Relaxed structures from a DFT study of interstitial O at the perfect basal screw dislocation in GaN (P63mc)

They can include metastable forms and reference structures, such as a clean host or a free molecule. Learned potentials proposed many of the starting structures, and made any amorphous part.

The defect in the dipole's cell (Ga288N288O, charge +1, net moment 1 μB), relaxed in r2SCAN:
577
Lattice="16.6421 -15.5336 1.5917 16.5744 15.5336 -1.592 0 0 12.7345" pbc="T T T"
N 23.27 7.439 -0.663
Ga 23.271 5.487 -0.561
Ga 10.365 8.08 -0.637
N 12.206 7.452 -0.481
Ga 21.431 8.092 -0.499
N 21.437 10.043 -0.487
Ga 12.219 10.651 -0.504
N 21.433 4.87 -0.381
Ga 12.219 5.499 -0.418
N 17.738 7.456 -0.4
Ga 15.898 8.088 -0.399
N 15.901 10.039 -0.408
Ga 17.741 10.678 -0.397
N 15.904 4.863 -0.308
Ga 17.738 5.507 -0.312
N 17.737 12.629 -0.327
Ga 15.9 13.26 -0.31
N 12.201 2.263 -0.18
Ga 21.402 2.92 -0.211
N 17.721 2.271 -0.12
Ga 15.888 2.914 -0.137
N 15.925 -0.319 0.143
Ga 17.752 0.324 0.121
Ga 29.81 2.909 0.136
N 21.443 -0.33 0.207
Ga 12.237 0.318 0.186
N 26.015 2.24 0.234
N 3.864 2.273 0.203
N 17.765 -2.906 0.325
Ga 15.926 -2.269 0.303
Ga 23.248 0.329 0.26
N 12.243 -2.919 0.395
Ga 21.451 -2.283 0.41
N 10.427 -0.324 0.382
Ga 10.412 -2.267 0.539
Ga 23.301 -4.871 0.635
N 23.288 -2.917 0.596
Ga 7.61 2.902 0.557
N 7.613 4.853 0.606
N 10.404 -5.5 0.666
Ga 26.047 5.492 0.651
N 27.012 -5.496 0.92
N 9.43 7.445 0.942
Ga 24.201 8.087 0.904
Ga 6.7 -4.845 0.951
N 6.691 -2.893 0.971
Ga 27.037 -2.335 0.976
N 24.23 4.838 1.026
Ga 9.443 5.489 0.96
N 27.075 -0.385 1.065
Ga 24.231 2.889 1.097
N 20.501 7.458 1.106
Ga 13.135 8.082 1.12
N 13.139 10.033 1.1
Ga 20.505 10.68 1.119
N 28.869 -2.934 1.174
Ga 4.855 -2.27 1.177
N 9.392 2.249 1.244
N 13.146 4.86 1.198
Ga 20.497 5.511 1.207
N 14.975 7.452 1.193
Ga 18.66 8.094 1.184
N 18.665 10.044 1.187
Ga 14.978 10.671 1.184
Ga 6.646 0.35 1.316
N 18.664 4.867 1.286
Ga 14.981 5.501 1.269
N 14.973 12.622 1.266
Ga 18.661 13.266 1.273
N 4.838 -0.32 1.387
N 32.536 -0.322 1.44
Ga 28.88 0.284 1.352
N 20.467 2.264 1.411
Ga 13.133 2.913 1.401
Ga 18.64 2.918 1.449
Ga 1.152 0.325 1.472
N 14.966 2.27 1.469
Ga 27.158 2.933 1.628
N 15.042 -13.273 1.698
Ga 18.686 -12.615 1.745
N 18.684 -0.32 1.737
Ga 14.996 0.321 1.717
N 28.899 2.232 1.717
N 13.173 -0.323 1.792
Ga 20.508 0.327 1.754
Ga 4.797 2.924 1.835
N 18.699 -10.665 1.907
Ga 15.027 -10.029 1.917
N 15.005 -2.91 1.91
Ga 18.687 -2.271 1.909
N 13.189 -10.682 1.985
Ga 20.537 -10.025 1.994
N 15.009 -8.082 1.993
Ga 18.695 -7.44 2.006
N 18.695 -5.49 1.998
Ga 15.008 -4.858 1.996
N 20.528 -2.906 2.008
Ga 13.168 -2.271 1.959
N 24.254 -0.366 1.995
Ga 9.444 0.321 1.964
N 6.591 2.242 2.021
N 20.533 -8.076 2.09
Ga 13.171 -7.446 2.065
N 13.17 -5.501 2.082
Ga 20.535 -4.86 2.067
N 9.462 -2.908 2.173
Ga 24.209 -2.316 2.201
N 27.003 4.782 2.195
Ga 6.664 5.488 2.187
N 9.466 -8.1 2.252
Ga 24.235 -7.452 2.293
N 24.24 -5.49 2.258
Ga 9.472 -4.856 2.27
N 7.635 -5.496 2.519
Ga 26.079 -4.861 2.499
N 23.267 7.441 2.517
Ga 10.364 8.083 2.547
N 26.071 -2.888 2.564
Ga 7.64 -2.255 2.552
Ga 26.057 0.002 2.616
N 10.388 4.852 2.592
Ga 23.26 5.493 2.616
N 12.204 7.452 2.704
Ga 21.428 8.094 2.682
N 21.436 10.044 2.696
Ga 12.209 10.665 2.682
N 3.923 -2.903 2.767
Ga 29.78 -2.283 2.799
N 7.686 -0.312 2.759
N 23.205 2.245 2.838
Ga 10.377 2.908 2.832
N 21.425 4.868 2.8
Ga 12.219 5.5 2.765
N 17.738 7.456 2.783
Ga 15.898 8.09 2.785
N 15.901 10.041 2.775
Ga 17.74 10.679 2.786
O 26.006 1.987 2.883
N 15.904 4.863 2.875
Ga 17.738 5.507 2.87
N 17.735 12.629 2.856
Ga 15.898 13.263 2.872
N 2.079 -0.318 3.038
N 29.773 -0.327 2.958
Ga 3.904 0.338 3.026
Ga 31.607 0.318 3.047
N 12.203 2.263 3.002
Ga 15.888 2.914 3.046
Ga 21.382 2.917 2.962
N 17.721 2.272 3.061
N 17.762 -13.263 3.315
Ga 15.936 -12.622 3.322
N 15.925 -0.319 3.325
Ga 17.752 0.325 3.303
N 21.45 -0.321 3.395
Ga 12.238 0.318 3.368
N 3.863 2.273 3.386
Ga 29.749 2.922 3.369
N 15.941 -10.673 3.496
Ga 17.779 -10.027 3.505
N 17.765 -2.905 3.508
Ga 15.926 -2.268 3.485
Ga 23.263 0.34 3.464
N 21.464 -10.658 3.587
Ga 12.264 -10.033 3.608
N 17.771 -8.078 3.59
Ga 15.934 -7.441 3.584
N 15.932 -5.493 3.589
Ga 17.77 -4.855 3.581
N 12.243 -2.919 3.577
Ga 21.451 -2.274 3.601
N 10.428 -0.324 3.565
N 12.237 -8.092 3.665
Ga 21.463 -7.447 3.696
N 21.466 -5.493 3.675
Ga 12.241 -4.863 3.677
Ga 10.411 -2.267 3.722
Ga 7.611 2.903 3.74
Ga 10.397 -7.454 3.831
N 10.403 -5.506 3.849
Ga 23.302 -4.861 3.834
N 23.292 -2.901 3.805
N 7.614 4.853 3.789
N 23.302 -8.09 3.864
Ga 26.038 5.453 3.854
N 27.009 -5.492 4.105
Ga 6.701 -4.849 4.133
N 25.775 2.429 4.132
Ga 9.444 5.489 4.143
N 9.43 7.445 4.125
Ga 24.201 8.082 4.086
N 6.691 -2.896 4.153
Ga 27.02 -2.281 4.221
N 24.181 4.873 4.226
N 26.994 -0.295 4.307
N 20.5 7.46 4.289
Ga 13.134 8.086 4.302
N 13.137 10.037 4.279
Ga 20.504 10.682 4.301
N 28.848 -2.913 4.365
Ga 4.856 -2.271 4.359
N 9.392 2.249 4.426
N 13.146 4.86 4.381
Ga 20.494 5.514 4.392
N 14.974 7.454 4.376
Ga 18.659 8.095 4.367
N 18.665 10.045 4.369
Ga 14.976 10.674 4.367
N 14.972 12.626 4.448
Ga 6.646 0.35 4.498
Ga 23.934 2.954 4.451
N 18.661 4.87 4.47
Ga 14.98 5.502 4.452
Ga 18.661 13.267 4.455
N 4.839 -0.32 4.57
N 32.534 -0.319 4.619
Ga 28.827 0.324 4.553
N 20.464 2.276 4.605
Ga 13.133 2.912 4.584
Ga 18.634 2.92 4.633
Ga 1.151 0.326 4.653
N 14.966 2.27 4.651
N 14.998 -13.265 4.898
Ga 18.686 -12.614 4.928
N 18.682 -0.317 4.92
Ga 14.996 0.321 4.899
Ga 20.505 0.335 4.939
N 13.173 -0.324 4.975
N 28.799 2.276 4.953
Ga 4.798 2.925 5.017
N 18.7 -10.664 5.09
Ga 15.024 -10.028 5.101
N 15.006 -2.909 5.093
Ga 13.167 -2.272 5.142
Ga 18.686 -2.268 5.093
Ga 9.444 0.321 5.147
N 13.181 -10.672 5.177
Ga 20.537 -10.023 5.177
N 15.009 -8.081 5.175
Ga 13.173 -7.438 5.245
Ga 18.695 -7.44 5.189
N 18.695 -5.49 5.181
Ga 15.009 -4.856 5.178
N 20.525 -2.905 5.191
N 24.269 -0.288 5.205
N 6.592 2.242 5.204
N 20.533 -8.074 5.274
N 13.171 -5.496 5.261
Ga 20.534 -4.858 5.251
N 9.463 -8.122 5.431
N 24.24 -5.495 5.443
N 9.462 -2.908 5.355
Ga 24.236 -2.252 5.402
Ga 27.082 3.032 5.397
N 27.013 4.934 5.437
Ga 6.664 5.487 5.37
Ga 24.235 -7.453 5.477
Ga 9.471 -4.855 5.451
N 7.635 -5.499 5.703
Ga 26.075 -4.859 5.685
Ga 7.64 -2.255 5.734
N 23.262 7.465 5.71
Ga 10.365 8.082 5.73
N 26.062 -2.899 5.761
N 10.389 4.851 5.775
Ga 23.247 5.53 5.835
N 3.923 -2.901 5.949
N 7.686 -0.311 5.941
Ga 26.025 0.347 5.948
Ga 12.219 5.5 5.948
N 12.205 7.452 5.886
Ga 21.421 8.103 5.867
N 21.433 10.05 5.879
Ga 12.21 10.668 5.864
Ga 29.78 -2.27 5.984
Ga 10.378 2.908 6.015
N 21.415 4.882 5.992
N 17.738 7.458 5.967
Ga 15.897 8.091 5.967
N 15.901 10.041 5.957
Ga 17.74 10.68 5.968
N 17.737 12.63 6.038
N 29.77 -0.315 6.127
N 23.12 2.258 6.087
N 15.903 4.864 6.058
Ga 17.736 5.509 6.055
Ga 15.9 13.263 6.055
N 2.079 -0.317 6.219
Ga 3.905 0.338 6.208
Ga 31.608 0.317 6.225
N 12.203 2.263 6.186
N 17.719 2.274 6.248
Ga 15.886 2.915 6.23
Ga 21.33 2.936 6.195
N 17.76 -13.262 6.496
Ga 15.935 -12.618 6.501
N 15.924 -0.318 6.509
Ga 17.75 0.326 6.487
N 21.43 -0.324 6.583
Ga 12.238 0.318 6.551
N 3.864 2.273 6.568
Ga 29.779 2.92 6.561
N 15.941 -10.67 6.679
Ga 17.779 -10.025 6.688
N 17.764 -2.905 6.692
Ga 15.925 -2.267 6.669
N 10.428 -0.324 6.748
Ga 23.231 0.34 6.674
N 21.465 -10.659 6.77
Ga 12.281 -9.994 6.799
N 12.247 -8.061 6.849
N 17.771 -8.077 6.773
Ga 15.933 -7.44 6.767
N 15.931 -5.492 6.772
Ga 17.77 -4.855 6.764
N 12.243 -2.919 6.761
Ga 21.449 -2.276 6.785
N 25.98 2.264 6.821
Ga 21.465 -7.445 6.879
N 21.467 -5.49 6.858
Ga 12.242 -4.864 6.861
Ga 10.412 -2.267 6.905
Ga 7.612 2.901 6.923
N 23.301 -8.092 7.047
Ga 10.396 -7.452 7.008
N 10.402 -5.503 7.029
Ga 23.304 -4.851 7.011
N 23.293 -2.891 6.98
N 7.614 4.851 6.971
Ga 26.036 5.535 7.061
N 27.011 -5.496 7.286
Ga 6.699 -4.845 7.314
N 6.691 -2.892 7.335
Ga 9.443 5.488 7.326
N 9.43 7.442 7.307
Ga 24.195 8.108 7.281
Ga 27.019 -2.268 7.39
N 24.214 4.871 7.398
N 28.851 -2.915 7.545
Ga 4.855 -2.27 7.542
N 27.031 -0.319 7.507
Ga 24.199 2.921 7.511
N 20.498 7.467 7.476
Ga 13.135 8.084 7.484
N 13.139 10.035 7.46
Ga 14.978 10.672 7.55
Ga 20.504 10.683 7.487
N 9.393 2.248 7.609
N 13.146 4.859 7.564
Ga 14.98 5.502 7.636
Ga 20.488 5.523 7.586
N 14.975 7.453 7.559
Ga 18.657 8.098 7.553
N 18.664 10.046 7.553
N 14.977 12.623 7.63
Ga 18.662 13.266 7.638
Ga 6.647 0.35 7.682
Ga 28.845 0.32 7.742
N 18.657 4.872 7.657
N 4.84 -0.319 7.752
N 32.537 -0.32 7.798
Ga 1.153 0.325 7.834
N 14.965 2.27 7.837
N 20.438 2.271 7.809
Ga 13.132 2.912 7.768
Ga 18.62 2.922 7.829
N 15.015 -13.268 8.079
Ga 18.687 -12.613 8.109
N 18.673 -0.32 8.107
Ga 14.995 0.322 8.084
Ga 20.492 0.332 8.129
N 28.816 2.269 8.127
N 13.172 -0.323 8.159
Ga 4.799 2.924 8.199
N 18.7 -10.663 8.273
Ga 15.029 -10.024 8.288
N 15.006 -2.907 8.276
Ga 13.168 -2.27 8.325
Ga 18.683 -2.27 8.277
Ga 9.445 0.32 8.33
N 13.191 -10.669 8.359
Ga 20.537 -10.023 8.359
N 15.01 -8.077 8.361
Ga 13.174 -7.433 8.437
Ga 18.695 -7.44 8.372
N 13.171 -5.491 8.449
N 18.694 -5.49 8.364
Ga 15.009 -4.854 8.363
Ga 20.534 -4.859 8.434
N 20.523 -2.906 8.376
N 24.281 -0.307 8.375
N 6.593 2.242 8.387
Ga 26.996 2.926 8.368
N 20.533 -8.074 8.456
N 9.463 -2.905 8.538
N 9.457 -8.064 8.627
N 24.24 -5.495 8.622
Ga 9.472 -4.852 8.635
Ga 24.241 -2.261 8.581
N 27.002 4.866 8.585
Ga 6.664 5.485 8.552
Ga 24.235 -7.453 8.658
N 7.631 -5.48 8.89
Ga 26.078 -4.861 8.863
N 26.067 -2.905 8.938
Ga 7.64 -2.255 8.918
N 23.265 7.452 8.892
Ga 10.366 8.076 8.91
N 10.388 4.851 8.959
Ga 23.262 5.502 9
Ga 12.212 10.661 9.046
N 3.924 -2.9 9.134
N 7.686 -0.311 9.125
Ga 26.05 0.322 9.111
Ga 12.219 5.498 9.132
N 12.207 7.449 9.068
Ga 21.427 8.099 9.054
N 15.903 10.039 9.14
N 21.435 10.049 9.064
Ga 29.784 -2.277 9.162
N 23.191 2.247 9.188
Ga 10.377 2.907 9.199
N 15.902 4.864 9.243
N 21.426 4.876 9.171
Ga 17.735 5.509 9.242
N 17.738 7.458 9.152
Ga 15.898 8.089 9.152
Ga 17.741 10.679 9.153
N 17.74 12.629 9.222
Ga 15.904 13.26 9.236
N 29.789 -0.324 9.311
Ga 21.389 2.927 9.347
N 2.081 -0.317 9.401
Ga 3.906 0.338 9.391
Ga 31.618 0.318 9.407
N 12.203 2.263 9.37
N 17.712 2.272 9.439
Ga 15.882 2.915 9.417
N 17.767 -13.262 9.678
Ga 15.944 -12.618 9.685
N 15.921 -0.319 9.694
Ga 12.238 0.318 9.736
Ga 17.746 0.325 9.674
Ga 29.771 2.916 9.721
N 21.442 -0.323 9.761
Ga 23.248 0.343 9.832
N 3.868 2.273 9.751
N 15.946 -10.67 9.862
Ga 17.782 -10.025 9.872
Ga 17.77 -4.855 9.948
N 12.244 -2.914 9.945
N 17.763 -2.905 9.876
Ga 15.924 -2.268 9.854
N 10.427 -0.323 9.932
N 25.987 2.241 9.897
N 21.465 -10.659 9.952
Ga 12.262 -10.021 9.978
N 12.241 -8.076 10.032
N 17.772 -8.076 9.957
Ga 15.935 -7.439 9.952
N 15.931 -5.492 9.956
N 21.466 -5.493 10.041
Ga 12.245 -4.857 10.047
Ga 21.454 -2.277 9.965
Ga 21.464 -7.447 10.062
Ga 10.411 -2.266 10.089
Ga 7.611 2.902 10.108
N 23.301 -8.094 10.228
Ga 10.402 -7.433 10.2
N 10.405 -5.489 10.217
Ga 23.304 -4.857 10.191
N 23.294 -2.899 10.159
N 7.613 4.853 10.156
Ga 26.05 5.507 10.213
N 27.014 -5.504 10.465
Ga 6.698 -4.839 10.503
N 6.69 -2.888 10.522
Ga 9.444 5.488 10.51
N 9.431 7.442 10.491
Ga 24.199 8.094 10.459
Ga 27.023 -2.28 10.561
Ga 24.217 2.902 10.65
N 24.225 4.852 10.575
N 13.142 10.03 10.643
N 28.855 -2.922 10.727
Ga 4.854 -2.268 10.727
N 27.046 -0.332 10.68
N 13.146 4.86 10.749
N 14.976 7.452 10.744
N 20.501 7.46 10.659
Ga 13.136 8.08 10.667
Ga 18.66 8.095 10.737
N 18.665 10.044 10.738
Ga 14.981 10.669 10.733
Ga 20.505 10.681 10.672
N 9.392 2.249 10.794
N 18.664 4.869 10.839
Ga 14.98 5.501 10.821
Ga 20.498 5.513 10.764
N 14.984 12.619 10.813
Ga 18.661 13.266 10.824
N 4.838 -0.319 10.938
Ga 28.86 0.308 10.916
Ga 6.646 0.35 10.866
N 32.547 -0.323 10.98
Ga 1.159 0.325 11.017
N 14.963 2.27 11.022
N 20.468 2.271 10.973
Ga 13.131 2.912 10.953
Ga 18.641 2.919 11.005
N 15.019 -13.267 11.257
Ga 18.692 -12.613 11.291
N 13.172 -0.322 11.344
N 18.68 -0.319 11.288
Ga 14.995 0.322 11.269
Ga 20.502 0.332 11.306
N 28.835 2.256 11.293
Ga 4.798 2.924 11.385
Ga 27.014 2.918 11.421
N 13.191 -10.674 11.537
N 18.702 -10.663 11.457
Ga 15.026 -10.027 11.468
Ga 20.539 -10.024 11.543
N 15.011 -8.079 11.543
N 18.694 -5.491 11.548
Ga 15.009 -4.857 11.547
N 15.005 -2.909 11.461
Ga 13.168 -2.27 11.511
Ga 18.685 -2.27 11.459
N 24.29 -0.321 11.549
Ga 9.444 0.321 11.515
N 20.534 -8.076 11.639
Ga 13.173 -7.441 11.617
Ga 18.695 -7.441 11.556
N 13.171 -5.496 11.632
Ga 20.533 -4.861 11.616
N 20.524 -2.908 11.555
N 6.592 2.242 11.572
N 9.462 -2.904 11.724
N 27.011 4.851 11.75
Ga 6.664 5.486 11.738
N 9.463 -8.082 11.804
Ga 24.234 -7.46 11.84
N 24.238 -5.505 11.802
Ga 9.471 -4.851 11.822
Ga 24.243 -2.273 11.756
Ga 26.075 -4.878 12.039
N 7.633 -5.489 12.072
N 26.066 -2.927 12.106
Ga 7.64 -2.253 12.103
N 10.388 4.852 12.144
N 3.923 -2.901 12.319
Ga 29.793 -2.286 12.34
N 7.685 -0.31 12.31
Ga 26.061 0.314 12.251
N 23.206 2.234 12.369
Ga 10.376 2.908 12.384
N 29.804 -0.334 12.488
N 2.078 -0.318 12.589
Ga 3.904 0.338 12.578
Ga 31.63 0.312 12.587
N 17.774 -13.263 12.859
Ga 15.954 -12.618 12.859
N 15.945 -10.67 13.045
N 21.464 -10.658 13.138
Ga 17.782 -10.025 13.055
N 17.772 -8.077 13.141
Ga 15.934 -7.441 13.135
N 15.932 -5.493 13.14
Ga 17.77 -4.856 13.132
Ga 12.266 -10.027 13.154
N 12.243 -8.082 13.215
Ga 21.462 -7.45 13.246
N 21.463 -5.497 13.225
Ga 12.243 -4.863 13.23
N 23.302 -8.091 13.415
Ga 10.403 -7.447 13.379
